Calculated properties

Crystal & Symmetry & Functional & Result \\
\hline
Y8AsP3Se4 & R-3m & r2SCAN & mean Bader basin volume (Y) 15.6 Å³; mean Bader basin volume (As) 32.4 Å³; mean Bader basin volume (P) 30.8 Å³; mean Bader basin volume (Se) 32.4 Å³ \\
ZrFe$_{6}$Sn$_{6}$ & P6/mmm & r2SCAN & mean Bader basin volume (Zr) 15.9 Å³; mean Bader basin volume (Fe) 13.2 Å³; mean Bader basin volume (Sn) 21.2 Å³ \\
Cu15Zn4Ge & P4/mmm & r2SCAN & mean Bader basin volume (Cu) 11.9 Å³; mean Bader basin volume (Zn) 11.7 Å³; mean Bader basin volume (Ge) 14.6 Å³ \\
PuO$_{3}$ & Pm$\bar{3}$m & r2SCAN+U & mean Bader basin volume (Pu) 14.1 Å³; mean Bader basin volume (O) 16.6 Å³ \\
C12H30CdI10N6O6 & P-1 & r2SCAN+rVV10 & mean Bader basin volume (N) 17.4 Å³; mean Bader basin volume (H) 5.3 Å³; mean Bader basin volume (Cd) 14.5 Å³; mean Bader basin volume (C) 7.9 Å³; mean Bader basin volume (O) 16.3 Å³; mean Bader basin volume (I) 46.2 Å³ \\
Ag$_{2}$PdBr$_{8}$ & C2/m & r2SCAN+rVV10 & mean Bader basin volume (Ag) 20.0 Å³; mean Bader basin volume (Pd) 14.2 Å³; mean Bader basin volume (Br) 34.0 Å³ \\
YCo$_{2}$Ga$_{2}$ & P4/nmm & r2SCAN & mean Bader basin volume (Y) 15.2 Å³; mean Bader basin volume (Co) 15.9 Å³; mean Bader basin volume (Ga) 16.5 Å³ \\
TmOsB$_{4}$ & Pbam & r2SCAN & mean Bader basin volume (Tm) 12.3 Å³; mean Bader basin volume (Os) 15.1 Å³; mean Bader basin volume (B) 8.1 Å³ \\
RbMnSn$_{2}$I$_{8}$ & P$\bar{1}$ & r2SCAN+U+rVV10 & mean Bader basin volume (Rb) 30.0 Å³; mean Bader basin volume (Mn) 13.7 Å³; mean Bader basin volume (Sn) 28.9 Å³; mean Bader basin volume (I) 46.7 Å³ \\
V$_{4}$MoFe$_{3}$ & Pmmm & r2SCAN & mean Bader basin volume (V) 10.8 Å³; mean Bader basin volume (Mo) 17.5 Å³; mean Bader basin volume (Fe) 14.8 Å³ \\
α-eucryptite (LiAlSiO4) & R3 & r2SCAN & mean Bader basin volume (Li) 3.1 Å³; mean Bader basin volume (Al) 3.5 Å³; mean Bader basin volume (Si) 2.8 Å³; mean Bader basin volume (O) 17.0 Å³ \\
CaMgNiF6 & P-31c, No. 163 & r2SCAN+U & mean Bader basin volume (Ca) 12.0 Å³; mean Bader basin volume (Mg) 4.4 Å³; mean Bader basin volume (Ni) 8.7 Å³; mean Bader basin volume (F) 14.7 Å³ \\
C13H22O4 & P-1 & r2SCAN+rVV10 & mean Bader basin volume (C) 7.5 Å³; mean Bader basin volume (H) 6.6 Å³; mean Bader basin volume (O) 14.0 Å³ \\
GdY$_{2}$Mg$_{3}$HgAl$_{2}$ & Amm2 & r2SCAN & mean Bader basin volume (Gd) 21.6 Å³; mean Bader basin volume (Y) 18.9 Å³; mean Bader basin volume (Mg) 8.5 Å³; mean Bader basin volume (Hg) 47.5 Å³; mean Bader basin volume (Al) 41.6 Å³ \\
SrCaNi$_{2}$P$_{2}$ & P$\bar{3}$m1 & r2SCAN & mean Bader basin volume (Sr) 18.2 Å³; mean Bader basin volume (Ca) 13.2 Å³; mean Bader basin volume (Ni) 16.7 Å³; mean Bader basin volume (P) 23.8 Å³ \\
BiSiTe$_{3}$ & R$\bar{3}$ & r2SCAN+rVV10 & mean Bader basin volume (Bi) 27.1 Å³; mean Bader basin volume (Si) 16.4 Å³; mean Bader basin volume (Te) 41.5 Å³ \\
SrZn6Si2 & P4/mmm & r2SCAN & mean Bader basin volume (Sr) 17.7 Å³; mean Bader basin volume (Zn) 15.2 Å³; mean Bader basin volume (Si) 21.5 Å³ \\
Fr$_{4}$KLiGa$_{2}$F$_{12}$ & R$\bar{3}$m & r2SCAN & mean Bader basin volume (Fr) 37.5 Å³; mean Bader basin volume (K) 18.4 Å³; mean Bader basin volume (Li) 2.9 Å³; mean Bader basin volume (Ga) 6.5 Å³; mean Bader basin volume (F) 15.1 Å³ \\
AgSBr$_{3}$ & P$\bar{1}$ & r2SCAN+rVV10 & mean Bader basin volume (Ag) 18.7 Å³; mean Bader basin volume (S) 23.4 Å³; mean Bader basin volume (Br) 31.8 Å³ \\
EuCrAmSnO$_{6}$ & F$\bar{4}$3m & r2SCAN+U & mean Bader basin volume (Eu) 16.9 Å³; mean Bader basin volume (Cr) 7.1 Å³; mean Bader basin volume (Am) 18.6 Å³; mean Bader basin volume (Sn) 8.7 Å³; mean Bader basin volume (O) 12.1 Å³ \\
BaCu$_{4}$SbAs$_{2}$ & P4/mmm & r2SCAN & mean Bader basin volume (Ba) 26.2 Å³; mean Bader basin volume (Cu) 14.7 Å³; mean Bader basin volume (Sb) 24.3 Å³; mean Bader basin volume (As) 25.3 Å³ \\
Mg$_{2}$PdCuGa$_{4}$ & Amm2 & r2SCAN & mean Bader basin volume (Mg) 6.4 Å³; mean Bader basin volume (Pd) 23.5 Å³; mean Bader basin volume (Cu) 18.2 Å³; mean Bader basin volume (Ga) 19.2 Å³ \\
HfZrO$_{4}$ & P4/nbm & r2SCAN & mean Bader basin volume (Hf) 9.7 Å³; mean Bader basin volume (Zr) 9.8 Å³; mean Bader basin volume (O) 11.7 Å³ \\
CsNaHfO3 & Cmcm & r2SCAN & mean Bader basin volume (Cs) 32.5 Å³; mean Bader basin volume (Na) 8.7 Å³; mean Bader basin volume (Hf) 11.2 Å³; mean Bader basin volume (O) 17.3 Å³ \\
RuRh$_{5}$ & P4/mmm & r2SCAN & mean Bader basin volume (Ru) 13.3 Å³; mean Bader basin volume (Rh) 13.8 Å³ \\
Na$_{2}$AgCuCl$_{4}$ & Pmn2$_{1}$ & r2SCAN+rVV10 & mean Bader basin volume (Na) 9.5 Å³; mean Bader basin volume (Ag) 21.2 Å³; mean Bader basin volume (Cu) 15.4 Å³; mean Bader basin volume (Cl) 28.8 Å³ \\
BaMn$_{3}$O$_{6}$ & C2/m & r2SCAN+U & mean Bader basin volume (Ba) 21.5 Å³; mean Bader basin volume (Mn) 7.5 Å³; mean Bader basin volume (O) 12.2 Å³ \\
Ba$_{2}$Mg$_{4}$AlGe$_{3}$ & P$\bar{4}$m2 & r2SCAN & mean Bader basin volume (Ba) 28.5 Å³; mean Bader basin volume (Mg) 7.9 Å³; mean Bader basin volume (Al) 34.3 Å³; mean Bader basin volume (Ge) 42.9 Å³ \\
LaCu$_{2}$InSn & P4/nmm & r2SCAN & mean Bader basin volume (La) 23.5 Å³; mean Bader basin volume (Cu) 17.5 Å³; mean Bader basin volume (In) 23.4 Å³; mean Bader basin volume (Sn) 25.1 Å³ \\
Ag$_{5}$Au$_{4}$In & C2/m & r2SCAN & mean Bader basin volume (Ag) 16.4 Å³; mean Bader basin volume (Au) 19.8 Å³; mean Bader basin volume (In) 16.2 Å³ \\
CaCo$_{4}$Sn$_{12}$ & Im$\bar{3}$ & r2SCAN & mean Bader basin volume (Ca) 15.2 Å³; mean Bader basin volume (Co) 15.4 Å³; mean Bader basin volume (Sn) 25.9 Å³ \\
Ni$_{2}$SnS$_{3}$ & P$\bar{3}$m1 & r2SCAN & mean Bader basin volume (Ni) 11.0 Å³; mean Bader basin volume (Sn) 20.5 Å³; mean Bader basin volume (S) 20.7 Å³ \\